DFT results

1. tetragonal Ag2ZnSiTe4 [I-4, no. 82], Zn antisite on the Si site (ZnSi): r²SCAN+rVV10 with HSE06 band edges transition level ε(0/1-) measured from the VBM 0.08 eV, transition level ε(0/1-) measured down from the CBM 1.48 eV, transition level ε(1-/2-) measured from the VBM 0.42 eV, transition level ε(1-/2-) measured down from the CBM 1.14 eV
2. ZnAl2O4 spinel [Fd-3m], interstitial Al: r²SCAN with HSE06 band edges transition level ε(1+/0) measured from the VBM 5.92 eV, transition level ε(1+/0) measured down from the CBM 0.07 eV
3. SrY2Si3O10 [P-1], Y on Sr's site: DD-RSH-CAM transition level ε(1+/0) measured from the VBM 7.71 eV, transition level ε(1+/0) measured down from the CBM 1.14 eV, transition level ε(0/1-) measured from the VBM 7.77 eV, transition level ε(0/1-) measured down from the CBM 1.08 eV, transition level ε(1-/2-) measured from the VBM 8.38 eV, transition level ε(1-/2-) measured down from the CBM 0.48 eV
4. monoclinic KHfS2F [P21/m, no. 11], native S interstitial (S_i): r²SCAN with HSE06 band edges transition level ε(2+/0) measured from the VBM 0.43 eV, transition level ε(2+/0) measured down from the CBM 2.32 eV, transition level ε(0/1-) measured from the VBM 2.74 eV, transition level ε(0/1-) measured down from the CBM 0.01 eV, transition level ε(1-/2-) measured from the VBM 2.74 eV, transition level ε(1-/2-) measured down from the CBM 0.01 eV
5. Na3OCl [Pm-3m], interstitial H: DFT-HSE06 transition level ε(1+/1-) measured from the VBM 3.25 eV, transition level ε(1+/1-) measured down from the CBM 0.33 eV
6. monoclinic Tl3BS3 [P21/m, no. 11], B antisite on the S site (BS): DFT-HSE06 transition level ε(3+/1+) measured from the VBM 0.48 eV, transition level ε(3+/1+) measured down from the CBM 1.28 eV
7. trigonal CaZn2As2 [P-3m1, no. 164], Al substitutional on Zn (AlZn): DFT-HSE06 transition level ε(1+/0) measured from the VBM 1.28 eV, transition level ε(1+/0) measured down from the CBM 0.00 eV
8. Pb5ZrTi4O15 [Cmm2], Pb on Zr's site: r²SCAN with HSE06 band edges transition level ε(0/2-) measured from the VBM 1.83 eV, transition level ε(0/2-) measured down from the CBM 1.37 eV